Simulation summary

Fr2Au6Se3S (space group Cm, monoclinic) by DFT (PBEsol) => ρ 8.711 g/cc, mean distance to the closest neighbouring atom 2.609 angstrom, lattice parameter a 15.23 angstrom, b-axis length 6.230 angstrom, lattice parameter c 10.77 angstrom, ∠(a, c) of the conventional cell 135.0 °
ZnGa2O4 (zinc gallate) (space group Imma, orthorhombic) by r2SCAN+D4 => calculated bandgap energy 2.14 eV